{"formula": "amorphous Al2O3 with 7.2 F per nm²", "case": "Al atom (bonded to 2 C, and to F of the surface) of intact adsorbed AlMe3, coverage 0.90 per nm²", "xc": "HSE06 ΔSCF on r²SCAN+rVV10 geometries", "remark": "its lab check passed, but had no case like this; one small patch, and a learned potential made the glass; the surface is metastable, as it has a lower form; partly dissociated, with a bond stretched by over 18%; its calibration, in a metal, may not carry over; at best metastable, as a reacted form is lower; a bond of the surface opens", "Al 2p3/2 BE (vs. E_vac of the adsorbate-free surface, one-point calibration to experiment) [eV]": 80.69}